Simulation summary

Calculations on the (100) surface of BaPt2Al2 in P4/nmm (8.9 Å film) with HSE (remark: doubtful) yield a DOS near EF (about ±0.2 eV) of 0.366 states/eV per atom.

With r²SCAN+D3(BJ)-ATM, we obtain for Br replacing Cl in PbFCl-type calcium hydride chloride in P4/nmm (1-in-16 replacement) a substitution energy E_sub of 0.6 eV.

With LDA, we obtain for a (110)-oriented surface of Fe-Ni-Zn compound FeNiZn2 in P4/mmm (3.7 Å slab) (remark: doubtful) an electron spin polarization in an energy window around EF of -29.27 %.

With HSE, we obtain for a (100)-oriented surface of potassium lithium fluoride (KLi2F3) in I4/mmm (9.4 Å slab) a theoretical E_gap of 7.7 eV.